First-principles data

Crystal & Symmetry & System & Functional & Remark & Result \\
\hline
clean GaAs(110) & - & surface As atom (bonded to 3 Ga, and to Zr of the adsorbate; 0.2 Å below the adsorbate-free surface's top heavy atom; one of 2 alike) beside intact adsorbed ZrCl4, surface concentration Γ = 0.74 nm⁻² & r2SCAN ΔSCF on r2SCAN+rVV10 geometries & its lab check passed, but had no case like this & As 3d5/2 relative binding energy (substrate line set to zero) -0.11 eV; As 3d5/2 BE shift from the substrate line (initial-state part only) -0.24 eV; As 3d5/2 XPS shift due to final-state effects, measured from the substrate's own peak 0.13 eV \\
amorphous 2:3:1 indium-gallium-zinc oxide & - & O atom (bonded to 2 In and 1 Ga; 3.22 Å from the defect) at an O vacancy holding one H (charge -1; as H on metal; the missing O was bonded to 1 In, 1 Ga and 2 Zn; nearest metals Zn at 1.8 Å, Zn at 1.9 Å, Ga at 2.1 Å, In at 2.4 Å and In at 3.4 Å) & r²SCAN & such values missed their lab check; a learned potential made the glass; metals trap two of the electrons, and in HSE06 such forms are almost never as stable as charge +1 & electric quadrupole coupling constant C_Q of the O-17 nucleus 5.63 MHz; electric field gradient asymmetry parameter 0.62 \\
theta-alumina & - & hydrogen interstitial defect paired with an oxygen-site vacancy, charge 0, spin 1/2, on the O site with 3 Al at a mean 1.79 Å, about Cs symmetry, nucleus: O with 4 Al at 1.80 to 2.01 Å, 3.43 Å from the atom with the most spin, mean of 2 alike & r2SCAN on HSE06 geometries & this charge is never the stable one; in a test radical the isotropic part was over 25% off the all-electron value & isotropic ¹⁷O hyperfine constant A_iso -13.5 MHz; axial component of the ¹⁷O hyperfine tensor, (A∥ − A_iso)/2 -2.08 MHz \\
B at the Σ19 (331)[1-10] symmetric tilt grain boundary in fcc Cu & - & 0.9 solute atoms per nm² & r²SCAN & this method missed its lab check & segregation energy at the most stable site, relative to the most stable site in bulk Cu (negative = bound) -1.63 eV \\
bare amorphous InGaZnO4 & - & gain peak (mostly the umbrella of CH3 bonded to Al) in the infrared difference spectrum (after less before, reacting groups only, field normal to the surface, 20 cm-1 line width) of the step AlMe2* → AlMe* + Me* (earlier: AlMe3 monomer dissociates at its bond to Me), 1.2 nm² cell & r2SCAN+rVV10 & not checked against measurements; one small patch, and a learned potential made the glass; the product may have lower forms & height-matched single-line IR intensity gained per simulation cell 3.3 km/mol \\
diamond-cubic Ge & Fd-3m & Se on Ge's site, in its lowest form at each charge & HSE06 & - & hydrostatic strain-induced shift in formation energy for charge state q = 0 at ΔV/V = -1.5% 98 meV; hydrostatic strain-induced shift in formation energy for charge state q = 0 at ΔV/V = +1.5% -101 meV; formation energy at -2% (001) biaxial strain relative to the unstrained crystal, q = 0 131 meV; formation energy at +2% (001) biaxial strain relative to the unstrained crystal, q = 0 -208 meV; change in defect formation energy at -1% strain under uniaxial stress along [110], charge state 0 27 meV; change in defect formation energy at +1% strain under uniaxial stress along [110], charge state 0 -59 meV \\
β-silicon nitride & - & hafnium dopant on a silicon site paired with a carbon dopant on a silicon site, net spin moment: 0 μB for charge -2, 1 μB for charge -3 & HSE06 & it has rearranged away from the named sites; such values missed their lab check & photoluminescence linewidth at 0 K for recombination of a valence-band hole with the defect in charge state -3 0.62 eV \\
clean NiAl(110) surface & - & ordered monolayer of the phosphonic acid C4H11O3P (R-PO(OH)2 → RPO3H* + ½ H2, R = butyl), molecular coverage 4.33 nm⁻², 1 per periodic cell & rev-vdW-DF2 & - & gauche defect count of the molecular tails 0 per cell; mean molecule–substrate bond count 2 per molecule; mean bonding distance between oxygen in the molecule and aluminum in the surface 1.90 Å \\
a Si vacancy near the interface of Al2O3 on Si(001) & - & 8.6 Å into the Si from interface 1, the upper (001) face of Si against Al2O3, at a site bonded to 4 Si & HSE06 & one site in one model; this method missed its lab check & a_iso (29Si, atom with the most spin, q = +1) -257.4 MHz \\
a single Mo adatom on Ti(0001) under 3% of biaxial tension & - & - & transition-state theory on r2SCAN+rVV10 with PBEsol's prefactor & not checked against measurements; the search for paths was incomplete; functionals disagree on its spin; the prefactor is assumed, and may be tenfold off & kex per path, adatom ↔ surface atom (T = 25 °C) 17000 s⁻¹; kex per path, adatom ↔ surface atom (T = 100 °C) 680000 s⁻¹; kex per path, adatom ↔ surface atom (T = 250 °C) 4.7e+07 s⁻¹; kex per path, adatom ↔ surface atom (T = 400 °C) 4.9e+08 s⁻¹ \\
acac dissociation from adsorbed Ir(acac)(CO)2 into Ir(CO)2* + acac* on Al-precovered Ir(111) (11.2 Al/nm²) & - & 1.61 nm² cell, acac: acetylacetonate & harmonic transition-state theory on RPBE//rev-vdW-DF2 & the surface itself rearranges; a bond is so stretched that an adsorbate may be little more than its pieces; the layer rearranges into a higher form than its reference, and a lower one may exist; it may split as it lands; the search may have missed a lower arrangement of the layer; no saddle was found on the path; may be too fast, as any rise to the separated fragments isn't counted & decadic logarithm of the forward rate coefficient in s⁻¹ at 200 °C 11.6; decadic logarithm of the forward rate coefficient in s⁻¹ at 300 °C 12.0; decadic logarithm of the forward rate coefficient in s⁻¹ at 400 °C 12.2 \\
α-cristobalite SiO2(101) surface with 4.9 single silanol groups per nm² & - & band of the bend of OH bonded to La (one mode per cell) at the reacting site before the step La-O-H* + Hf(NMe2)4 → La-O-Hf(NMe2)3* + HNMe2 (earlier: LaCp3 binds at O-H and loses Cp as CpH, then H2O replaces the grafted group's Cp with OH, releasing CpH (twice)), cell area 1.6 nm² & r2SCAN+rVV10 & such values missed their lab check in r2SCAN+rVV10; other bonds also changed, which the equation doesn't show; less sure, as it couples to atoms that were held & vibrational frequency in the harmonic approximation 422 cm^-1; ω_harm (D in place of H) 309 cm^-1 \\
gas-phase protolysis Ru(Me-amd)2(CO)2 + HI → Ru(Me-amd)I(CO)2 + HMe-amd & - & HMe-amd: N,N'-dimethylacetamidine, Me-amd: N,N'-dimethylacetamidinate & ωB97X-D3(BJ) & - & entropy of the singlet transition state for step 2 of 2 relative to the separated reactants at 298 K and 1 bar -171.9 J/(mol K); ZPE contribution to ΔH‡ referenced to infinitely separated reactants (singlet channel, step 2 of 2) 20.6 kJ/mol \\
amorphous In-Zn oxide (In:Zn = 1:1) & - & O atom (bonded to 2 In and 2 Zn; to 1 In and 2 Zn without the defect; 3.47 Å from the defect) at an O vacancy (charge +2; the missing O was bonded to 2 In and 2 Zn; nearest metals In at 2.2 Å, Zn at 2.3 Å, Zn at 2.5 Å, In at 2.7 Å and Zn at 2.9 Å) & r²SCAN & not checked against measurements; a learned potential made the glass; includes a lasting rearrangement of the glass; without the cell's charged background, about 0.2 eV higher per unit of positive charge; with the core hole its sign may differ & O 1s binding energy shift without final-state effects, relative to the O average in the defect-free film -0.07 eV; initial-state O 1s core-level binding energy shift relative to the same atom in the defect-free structure -0.15 eV \\
clean Pt(111) & - & C atom (in C11H10Co2O5; bonded to H, C and Co, and to Pt of the surface) of the adsorbed product of the step CCTBA → CO* + C11H10Co2O5* (CCTBA dissociates at its Co-C bond), surface concentration Γ = 0.94 nm⁻² & PBEsol ΔSCF on r2SCAN+rVV10 geometries & its lab check passed, but had no case like this; the program warned about the relaxation's electronic state; the product may have lower forms & C 1s binding energy (referenced to the Fermi level, calibrated to one measured line) 283.69 eV \\
amorphous Ga-Zn oxide (Ga:Zn = 5:1) & - & Ga atom (bonded to 4 O; 3.00 Å from the defect) at interstitial H (charge -1; as H on metal; nearest metals Ga at 1.6 Å, Ga at 2.3 Å, Ga at 2.6 Å, Ga at 3.0 Å and Ga at 3.2 Å) & HSE06 on r2SCAN geometries & such values missed their lab check; a learned potential made the glass; usually not the lowest form at this charge & C_Q(⁷¹Ga) 17.1 MHz \\